Relaxed structures from a DFT study of the etch step PF3(g) → F (on 3 Y) + PF2 (on 1 O and 1 Y) (PF3 breaking its P-F bond) on bare bixbyite Y2O3(111)

They can include metastable forms, forms that only their symmetry keeps from distorting, and reference structures, such as a clean host or a free molecule. Many lattices were held, and may come from another functional. Learned potentials proposed many of the starting structures, and made any amorphous part.

A slab (3 F, 72 O, 1 P and 48 Y atoms), relaxed in r2SCAN+rVV10 with the first 40 atoms held:
124
Lattice="14.9658 0 0 -7.4829 12.9608 0 0 0 25" pbc="T T F"
O -0.028 6.558 6
O -1.793 9.699 6
O 1.81 9.658 6.001
O 3.585 6.307 6.317
O -3.818 6.697 6.316
O 0.222 12.912 6.317
O 9.199 3.11 6.449
O 7.665 6.412 6.45
O 10.955 0.029 6.457
O 5.573 3.434 6.451
O 2.027 3.454 6.459
O 9.457 9.473 6.458
Y -0.003 8.639 6.75
Y 7.278 2.026 6.811
Y 9.565 5.29 6.811
Y 5.596 5.64 6.811
Y -1.866 5.791 6.893
Y 3.394 8.45 6.894
Y -1.538 11.675 6.894
Y 11.103 2.109 7.04
Y 3.754 2.286 7.041
Y 1.62 5.534 7.039
Y 7.582 8.562 7.041
Y -3.504 8.785 7.039
Y 1.873 11.597 7.039
Y 0.318 2.337 7.259
Y -5.621 11.512 7.259
Y 5.294 12.068 7.259
O 1.976 0.774 7.368
O 13.301 1.325 7.368
O 7.161 10.857 7.368
O 5.379 0.816 7.641
O 11.563 4.25 7.64
O 5.496 7.889 7.642
O -0.355 4.382 7.806
O 3.86 10.463 7.806
O -3.515 11.071 7.805
O -1.696 7.598 8.076
O 1.743 7.694 8.076
O -0.058 10.624 8.076
O 7.555 2.281 8.981
O 5.679 5.274 8.98
O 9.204 5.401 8.978
O 10.993 1.896 9.216
O 3.625 2.483 9.217
O 7.817 8.575 9.217
O 0.291 2.106 9.443
O 2.008 5.128 9.359
O -4.054 8.655 9.361
O -5.798 11.649 9.445
O 2.028 12.139 9.365
O 5.504 12.158 9.444
Y 2.136 0.876 9.831
Y 5.582 1.342 9.817
Y 13.131 1.41 9.841
Y 11.011 4.161 9.812
Y 5.848 7.459 9.813
Y 7.171 10.67 9.841
Y 0 4.319 10.02
Y 7.479 4.323 10.023
Y -3.734 10.791 10.023
Y 3.732 10.802 10.027
Y 9.107 1.184 10.225
Y 3.946 4.479 10.23
Y 1.826 7.233 10.205
Y 9.38 7.299 10.229
Y -2.14 7.75 10.198
Y 0.291 10.93 10.212
O -0.291 6.521 10.599
O 1.97 9.446 10.609
O -1.692 9.93 10.589
O -2.012 3.511 10.679
O 5.442 9.467 10.685
O -3.435 12.943 10.696
O 7.135 0.071 10.848
O 11.325 6.148 10.824
O 3.963 6.74 10.824
O 5.75 3.242 11.057
O 9.282 3.365 11.063
O 7.407 6.36 11.063
O 13.211 0.943 11.969
O 1.692 1.038 11.965
O 7.542 10.974 11.966
O 0.353 4.254 12.235
O 3.606 11.145 12.245
O -3.94 10.555 12.264
O 9.472 0.75 12.406
O 3.393 4.389 12.405
O 9.59 7.838 12.398
O -1.98 7.847 12.632
O 0.278 10.746 12.627
O 1.656 7.321 12.671
Y -0.317 6.297 12.785
Y 2.166 9.541 12.797
Y -1.86 10.019 12.803
Y 7.47 0.09 13.03
Y -1.628 3.107 13.001
Y 11.206 6.355 13.002
Y 3.852 6.535 13.002
Y 5.6 10.002 13.004
Y -4.033 12.829 12.979
Y 11.568 0.19 13.169
Y 1.859 2.854 13.155
Y 9.369 3.019 13.235
Y 5.397 3.354 13.226
Y 7.679 6.618 13.234
Y 9.02 9.923 13.158
Y 14.951 0.002 13.293
O 7.297 2.235 13.56
O -2.033 5.187 13.579
O 9.385 5.214 13.59
O 5.762 5.534 13.584
O 3.999 8.615 13.57
O 3.821 1.927 13.704
O 11.375 2.341 13.719
O 7.258 8.694 13.722
O -1.996 12.132 13.796
O 0.021 2.082 14.037
O -5.698 11.914 14.031
O 5.669 11.94 14.045
F -1.705 10.208 15.172
F -0.162 12.284 15.301
P -1.784 11.868 15.608
F -1.219 11.347 17.076

A slab (3 F, 72 O, 1 P and 48 Y atoms), relaxed in r2SCAN+rVV10 with the first 40 atoms held:
124
Lattice="14.9658 0 0 -7.4829 12.9608 0 0 0 25" pbc="T T F"
O -0.028 6.558 6
O -1.793 9.699 6
O 1.81 9.658 6.001
O 3.585 6.307 6.317
O -3.818 6.697 6.316
O 0.222 12.912 6.317
O 9.199 3.11 6.449
O 7.665 6.412 6.45
O 10.955 0.029 6.457
O 5.573 3.434 6.451
O 2.027 3.454 6.459
O 9.457 9.473 6.458
Y -0.003 8.639 6.75
Y 7.278 2.026 6.811
Y 9.565 5.29 6.811
Y 5.596 5.64 6.811
Y -1.866 5.791 6.893
Y 3.394 8.45 6.894
Y -1.538 11.675 6.894
Y 11.103 2.109 7.04
Y 3.754 2.286 7.041
Y 1.62 5.534 7.039
Y 7.582 8.562 7.041
Y -3.504 8.785 7.039
Y 1.873 11.597 7.039
Y 0.318 2.337 7.259
Y -5.621 11.512 7.259
Y 5.294 12.068 7.259
O 1.976 0.774 7.368
O 13.301 1.325 7.368
O 7.161 10.857 7.368
O 5.379 0.816 7.641
O 11.563 4.25 7.64
O 5.496 7.889 7.642
O -0.355 4.382 7.806
O 3.86 10.463 7.806
O -3.515 11.071 7.805
O -1.696 7.598 8.076
O 1.743 7.694 8.076
O -0.058 10.624 8.076
O 7.529 2.294 8.973
O 5.663 5.275 8.984
O 9.202 5.415 8.969
O 11.004 1.906 9.204
O 3.635 2.479 9.226
O 7.82 8.572 9.211
O 2.017 12.131 9.345
O 2.007 5.136 9.376
O -4.058 8.656 9.361
O -5.793 11.65 9.444
O 5.51 12.154 9.439
O 0.287 2.099 9.453
Y 2.137 0.883 9.817
Y 5.6 1.333 9.84
Y 11.016 4.165 9.805
Y 5.843 7.459 9.811
Y 7.167 10.667 9.829
Y 13.117 1.394 9.889
Y 0.002 4.315 10.025
Y 7.477 4.334 10.012
Y -3.742 10.787 10.015
Y 3.728 10.799 10.023
Y 9.113 1.2 10.161
Y 3.941 4.482 10.247
Y 1.827 7.267 10.23
Y 9.375 7.3 10.227
Y -2.144 7.726 10.184
Y 0.284 10.925 10.212
O -0.284 6.523 10.608
O -1.715 9.904 10.578
O -2.016 3.51 10.696
O 1.961 9.475 10.663
O 5.451 9.459 10.664
O -3.436 12.937 10.701
O 11.323 6.149 10.82
O 3.958 6.744 10.841
O 7.171 0.064 10.902
O 9.276 3.408 11.031
O 5.762 3.238 11.071
O 7.405 6.368 11.063
O 13.159 0.933 12.018
O 1.705 1.046 11.965
O 7.55 10.971 11.954
O 0.364 4.245 12.24
O 3.673 11.143 12.195
O 9.56 0.86 12.253
O -3.904 10.601 12.303
O 3.406 4.381 12.432
O 9.606 7.859 12.394
O -1.983 7.829 12.633
O 0.176 10.704 12.6
O 1.646 7.36 12.717
Y -0.3 6.281 12.789
Y -1.872 9.948 12.765
Y 2.188 9.67 12.896
Y -4.083 12.854 12.949
Y -1.663 3.074 13.019
Y 11.202 6.344 12.997
Y 3.836 6.554 13.016
Y 5.609 10.003 12.983
Y 7.766 0.018 13.072
Y 1.858 2.86 13.168
Y 9.387 3.028 13.203
Y 5.434 3.328 13.232
Y 7.673 6.621 13.232
Y 9.014 9.931 13.162
Y 14.901 0.007 13.281
Y 11.454 0.115 13.313
O 7.351 2.156 13.598
O -2.038 5.18 13.573
O 9.378 5.226 13.581
O 5.768 5.52 13.59
O 4.002 8.635 13.579
O 3.842 1.904 13.719
O 7.271 8.698 13.732
O 11.351 2.326 13.783
O 0.021 2.081 14.043
O -5.717 11.935 14.009
O -1.913 12.174 14.016
O 5.676 11.907 14.065
F 1.991 11.994 14.27
F -1.98 10.112 15.278
P -1.823 11.773 15.516
F -3.318 11.957 15.998

A slab (3 F, 72 O, 1 P and 48 Y atoms), relaxed in r2SCAN+rVV10 with the first 40 atoms held:
124
Lattice="14.9658 0 0 -7.4829 12.9608 0 0 0 25" pbc="T T F"
O -0.028 6.558 6
O -1.793 9.699 6
O 1.81 9.658 6.001
O 3.585 6.307 6.317
O -3.818 6.697 6.316
O 0.222 12.912 6.317
O 9.199 3.11 6.449
O 7.665 6.412 6.45
O 10.955 0.029 6.457
O 5.573 3.434 6.451
O 2.027 3.454 6.459
O 9.457 9.473 6.458
Y -0.003 8.639 6.75
Y 7.278 2.026 6.811
Y 9.565 5.29 6.811
Y 5.596 5.64 6.811
Y -1.866 5.791 6.893
Y 3.394 8.45 6.894
Y -1.538 11.675 6.894
Y 11.103 2.109 7.04
Y 3.754 2.286 7.041
Y 1.62 5.534 7.039
Y 7.582 8.562 7.041
Y -3.504 8.785 7.039
Y 1.873 11.597 7.039
Y 0.318 2.337 7.259
Y -5.621 11.512 7.259
Y 5.294 12.068 7.259
O 1.976 0.774 7.368
O 13.301 1.325 7.368
O 7.161 10.857 7.368
O 5.379 0.816 7.641
O 11.563 4.25 7.64
O 5.496 7.889 7.642
O -0.355 4.382 7.806
O 3.86 10.463 7.806
O -3.515 11.071 7.805
O -1.696 7.598 8.076
O 1.743 7.694 8.076
O -0.058 10.624 8.076
O 7.559 2.279 8.983
O 5.678 5.272 8.98
O 9.206 5.402 8.98
O 10.991 1.896 9.219
O 3.625 2.486 9.216
O 7.819 8.572 9.216
O 0.289 2.11 9.443
O 2.006 5.128 9.361
O -4.051 8.652 9.36
O -5.804 11.651 9.44
O 2.035 12.138 9.367
O 5.505 12.157 9.443
Y 2.136 0.877 9.837
Y 5.58 1.337 9.813
Y 13.132 1.411 9.842
Y 11.011 4.16 9.81
Y 5.85 7.455 9.812
Y 7.171 10.668 9.837
Y -0.003 4.319 10.021
Y 7.479 4.318 10.018
Y -3.746 10.798 10.02
Y 3.738 10.799 10.021
Y 9.107 1.179 10.246
Y 3.946 4.477 10.229
Y 1.825 7.229 10.204
Y 9.381 7.298 10.231
Y -2.142 7.76 10.202
Y 0.303 10.932 10.207
O -0.296 6.527 10.601
O 1.973 9.443 10.603
O -1.689 9.946 10.598
O -2.014 3.512 10.681
O 5.444 9.461 10.681
O -3.439 12.943 10.68
O 7.143 0.065 10.827
O 11.333 6.151 10.826
O 3.963 6.741 10.824
O 5.752 3.237 11.061
O 9.28 3.366 11.063
O 7.404 6.353 11.064
O 13.22 0.95 11.969
O 1.691 1.041 11.964
O 7.54 10.969 11.961
O 0.348 4.255 12.237
O -3.979 10.524 12.232
O 3.618 11.139 12.235
O 9.457 0.753 12.441
O 3.392 4.39 12.402
O 9.58 7.819 12.403
O 1.655 7.317 12.675
O -1.985 7.861 12.673
O 0.305 10.738 12.663
Y -0.324 6.301 12.784
Y 2.179 9.538 12.787
Y -1.872 10.082 12.781
Y 7.362 0.069 13.022
Y -1.624 3.102 13.002
Y 11.207 6.353 13.002
Y 3.853 6.533 13.001
Y 5.607 9.996 13
Y -3.988 12.813 13.001
Y 11.571 0.174 13.163
Y 1.86 2.847 13.151
Y 9.361 3.014 13.233
Y 5.388 3.354 13.229
Y 7.68 6.612 13.234
Y 9.017 9.921 13.151
Y -7.482 12.959 13.286
O 7.285 2.238 13.6
O -2.033 5.183 13.591
O 9.386 5.21 13.612
O 5.756 5.532 13.6
O 4.001 8.612 13.587
O -1.994 12.116 13.59
O 3.812 1.94 13.732
O 11.376 2.338 13.74
O 7.255 8.684 13.732
O 0.023 2.079 14.048
O -5.694 11.897 14.045
O 5.685 11.929 14.035
F 0.735 12.947 15.484
F 10.552 0.063 15.578
P 9.346 1.072 15.834
F 9.288 0.903 17.384

A slab (3 F, 72 O, 1 P and 48 Y atoms), relaxed in r2SCAN+rVV10 with the first 40 atoms held:
124
Lattice="14.9658 0 0 -7.4829 12.9608 0 0 0 25" pbc="T T F"
O -0.028 6.558 6
O -1.793 9.699 6
O 1.81 9.658 6.001
O 3.585 6.307 6.317
O -3.818 6.697 6.316
O 0.222 12.912 6.317
O 9.199 3.11 6.449
O 7.665 6.412 6.45
O 10.955 0.029 6.457
O 5.573 3.434 6.451
O 2.027 3.454 6.459
O 9.457 9.473 6.458
Y -0.003 8.639 6.75
Y 7.278 2.026 6.811
Y 9.565 5.29 6.811
Y 5.596 5.64 6.811
Y -1.866 5.791 6.893
Y 3.394 8.45 6.894
Y -1.538 11.675 6.894
Y 11.103 2.109 7.04
Y 3.754 2.286 7.041
Y 1.62 5.534 7.039
Y 7.582 8.562 7.041
Y -3.504 8.785 7.039
Y 1.873 11.597 7.039
Y 0.318 2.337 7.259
Y -5.621 11.512 7.259
Y 5.294 12.068 7.259
O 1.976 0.774 7.368
O 13.301 1.325 7.368
O 7.161 10.857 7.368
O 5.379 0.816 7.641
O 11.563 4.25 7.64
O 5.496 7.889 7.642
O -0.355 4.382 7.806
O 3.86 10.463 7.806
O -3.515 11.071 7.805
O -1.696 7.598 8.076
O 1.743 7.694 8.076
O -0.058 10.624 8.076
O 7.553 2.284 8.98
O 5.677 5.273 8.981
O 9.206 5.403 8.98
O 10.995 1.898 9.216
O 3.624 2.486 9.217
O 7.82 8.573 9.216
O 0.289 2.11 9.443
O 2.008 5.128 9.362
O -4.05 8.654 9.362
O -5.804 11.65 9.441
O 2.033 12.136 9.36
O 5.504 12.156 9.443
Y 2.134 0.876 9.84
Y 5.577 1.339 9.812
Y 13.134 1.41 9.844
Y 11.012 4.161 9.812
Y 5.851 7.454 9.81
Y 7.172 10.669 9.833
Y -0.002 4.32 10.021
Y 7.479 4.319 10.021
Y -3.744 10.799 10.021
Y 3.734 10.799 10.022
Y 9.108 1.183 10.226
Y 3.947 4.475 10.232
Y 1.827 7.23 10.204
Y 9.383 7.298 10.231
Y -2.14 7.761 10.204
Y 0.306 10.928 10.204
O -0.293 6.529 10.603
O 1.97 9.442 10.598
O -1.686 9.948 10.6
O -2.013 3.512 10.682
O 5.443 9.462 10.677
O -3.441 12.944 10.682
O 7.14 0.064 10.824
O 11.336 6.152 10.825
O 3.966 6.741 10.829
O 5.752 3.236 11.064
O 9.279 3.368 11.061
O 7.405 6.356 11.064
O 13.219 0.944 11.971
O 1.685 1.034 11.968
O 7.537 10.97 11.962
O 0.35 4.254 12.237
O -3.976 10.526 12.236
O 3.618 11.132 12.241
O 9.463 0.751 12.393
O 3.395 4.388 12.406
O 9.584 7.82 12.404
O 1.663 7.311 12.686
O -1.981 7.863 12.674
O 0.313 10.741 12.671
Y -0.321 6.301 12.785
Y 2.183 9.53 12.797
Y -1.867 10.086 12.783
Y 7.381 0.076 12.999
Y -1.625 3.103 13.002
Y 11.208 6.349 13.002
Y 3.859 6.525 13.003
Y 5.615 9.994 12.98
Y -3.988 12.812 13.004
Y 9.019 9.921 13.15
Y 11.55 0.195 13.159
Y 1.857 2.843 13.151
Y 9.361 3 13.231
Y 5.394 3.345 13.235
Y 7.684 6.608 13.234
Y 7.472 12.956 13.294
O 7.292 2.225 13.596
O -2.028 5.185 13.591
O 9.387 5.204 13.599
O 5.762 5.525 13.6
O 4.018 8.607 13.607
O -1.981 12.127 13.583
O 3.809 1.938 13.73
O 11.374 2.342 13.719
O 7.256 8.684 13.728
O 0.02 2.075 14.048
O -5.7 11.896 14.046
O 5.655 11.917 14.044
F 2.95 12.385 15.453
P 2.789 10.804 15.615
F 4.084 10.492 16.394
F 1.801 10.85 16.831

A slab (3 F, 72 O, 1 P and 48 Y atoms), relaxed in r2SCAN+rVV10 with the first 40 atoms held:
124
Lattice="14.9658 0 0 -7.4829 12.9608 0 0 0 25" pbc="T T F"
O -0.028 6.558 6
O -1.793 9.699 6
O 1.81 9.658 6.001
O 3.585 6.307 6.317
O -3.818 6.697 6.316
O 0.222 12.912 6.317
O 9.199 3.11 6.449
O 7.665 6.412 6.45
O 10.955 0.029 6.457
O 5.573 3.434 6.451
O 2.027 3.454 6.459
O 9.457 9.473 6.458
Y -0.003 8.639 6.75
Y 7.278 2.026 6.811
Y 9.565 5.29 6.811
Y 5.596 5.64 6.811
Y -1.866 5.791 6.893
Y 3.394 8.45 6.894
Y -1.538 11.675 6.894
Y 11.103 2.109 7.04
Y 3.754 2.286 7.041
Y 1.62 5.534 7.039
Y 7.582 8.562 7.041
Y -3.504 8.785 7.039
Y 1.873 11.597 7.039
Y 0.318 2.337 7.259
Y -5.621 11.512 7.259
Y 5.294 12.068 7.259
O 1.976 0.774 7.368
O 13.301 1.325 7.368
O 7.161 10.857 7.368
O 5.379 0.816 7.641
O 11.563 4.25 7.64
O 5.496 7.889 7.642
O -0.355 4.382 7.806
O 3.86 10.463 7.806
O -3.515 11.071 7.805
O -1.696 7.598 8.076
O 1.743 7.694 8.076
O -0.058 10.624 8.076
O 7.553 2.287 8.982
O 5.678 5.275 8.992
O 9.201 5.405 8.987
O 10.996 1.898 9.216
O 3.627 2.49 9.22
O 7.818 8.563 9.222
O 0.29 2.111 9.44
O 2.013 5.127 9.367
O -4.053 8.648 9.362
O -5.802 11.648 9.439
O 2.031 12.138 9.355
O 5.506 12.161 9.44
Y 2.135 0.877 9.837
Y 5.578 1.342 9.812
Y 13.135 1.413 9.838
Y 11.012 4.16 9.813
Y 5.845 7.452 9.829
Y 7.171 10.669 9.832
Y 0.003 4.318 10.021
Y 7.477 4.317 10.04
Y -3.743 10.795 10.014
Y 3.739 10.806 10.015
Y 9.11 1.182 10.23
Y 1.825 7.231 10.194
Y 9.382 7.294 10.235
Y -2.138 7.758 10.201
Y 0.303 10.931 10.197
Y 3.953 4.477 10.256
O -0.291 6.527 10.601
O 1.972 9.446 10.596
O -1.685 9.944 10.597
O -2.01 3.515 10.682
O 5.442 9.469 10.67
O -3.438 12.939 10.672
O 7.142 0.062 10.82
O 11.339 6.152 10.823
O 3.952 6.735 10.846
O 5.754 3.234 11.077
O 9.284 3.361 11.064
O 7.396 6.349 11.106
O 13.222 0.949 11.964
O 1.685 1.04 11.96
O 7.539 10.989 11.952
O 0.37 4.257 12.234
O -3.974 10.515 12.226
O 3.616 11.153 12.224
O 9.471 0.742 12.399
O 3.428 4.383 12.446
O 9.597 7.818 12.421
O 1.645 7.333 12.678
O -1.972 7.857 12.67
O 0.31 10.739 12.664
Y -0.321 6.298 12.786
Y 2.183 9.562 12.774
Y -1.867 10.079 12.78
Y 7.387 0.058 12.997
Y -1.62 3.1 13.002
Y 11.234 6.341 13.003
Y 3.737 6.557 13.038
Y 5.609 10.011 12.986
Y -3.989 12.789 12.984
Y 11.57 0.194 13.15
Y 9.018 9.937 13.144
Y 1.861 2.84 13.162
Y 9.37 2.99 13.235
Y 14.963 0.001 13.29
Y 5.383 3.251 13.268
Y 7.778 6.656 13.267
O 4.005 8.625 13.539
O 7.301 2.198 13.57
O -2.013 5.179 13.592
O 9.427 5.194 13.578
O -1.98 12.117 13.573
O 3.805 1.891 13.701
O 11.383 2.335 13.722
O 5.784 5.535 13.67
O 7.261 8.711 13.697
O 0.024 2.08 14.044
O -5.697 11.898 14.038
O 5.668 11.943 14.035
P 5.317 5.765 15.407
F 5.512 4.128 15.554
F 6.864 6.281 15.605
F 5.175 5.826 17.038
